r2SCAN run on CdAs2O6 [P-31m] finished: ρ_calc = 5.95 g/cm3, decomposition energy (negative if stable) = -77 meV atom⁻¹, cohesive energy per atom = 4.02 eV atom⁻¹
r2SCAN run on orthorhombic CsCuO [Pnma] finished: heat of formation = -1.08 eV atom⁻¹
r2SCAN+rVV10 run on trigonal KLiGa2Sb2 [P3m1] finished: hole effective mass in the heaviest direction = 0.85 m_0, energy separation between the highest and second-highest valence bands at the VBM k-point = 0.59 eV, minimum energy separation to the next conduction band for states near the CBM = 0.60 eV, smallest direct gap between the top two valence bands near the band edge = 0.43 eV
a learned potential, Reuss's bound at 300 K, on a structure that the potential relaxed and DFT didn't run on orthorhombic MgNb2Ni3P3 [Pnma] finished: bulk modulus in the Reuss approximation at 300 K computed with a machine-learned force field = 185.9 GPa